Calculated properties

With r²SCAN, we obtain for YZn₃N₃ [P6₃/mmc] a vibrational free energy at 50 K of 56 meV/atom, a vibrational free energy at 100 K of 54 meV/atom, a vibrational free energy at 200 K of 42 meV/atom, a vibrational free energy at 298 K of 22 meV/atom, a vibrational free energy at 600 K of -77 meV/atom and a vibrational free energy at 1000 K of -264 meV/atom.